* layered NbLiO$_2$: HSE06's gap, shifted by Allen-Heine-Cardona theory (r2SCAN) and a learned potential's expansion (of a structure that only it relaxed) E$_g$ (300 K, r2SCAN phonons) 2.08 eV
* ordered MgSe$_{0.5}$S$_{0.5}$ (P$\bar{4}$m2, #115): HSE06's gap, shifted by Allen-Heine-Cardona theory (r2SCAN) and a learned potential's expansion (of a structure that only it relaxed) E$_g$ (300 K, r2SCAN phonons) 3.41 eV